Formula  Symmetry  Case  Method  Result
Au₂ScMg  Fm3̄m  -  HSE12s  DOS within ~0.2 eV of EF 0.418 states/eV per atom; ⟨vF⟩ 8.934 10⁵ m/s
IrLaSb(101̄0) slab  P6̄2m  thickness t = 19.4 Å  r²SCAN  DOS within ~0.2 eV of EF 0.422 states/eV per atom
ZnMo₂  -  (101̄0) slab, film thickness ~12 Å, {211}-oriented with respect to the parent cubic axes  LDA (VWN)  DOS within ~0.2 eV of EF 0.750 states/eV per atom
AlCo₂Ir(110) slab  P4/mmm  thickness t = 3.7 Å  r²SCAN+rVV10  DOS within ~0.2 eV of EF 0.496 states/eV per atom; spin polarization ratio near the Fermi energy 2.56 %; maximum spin magnetic moment on a single atom 1.783 μ_B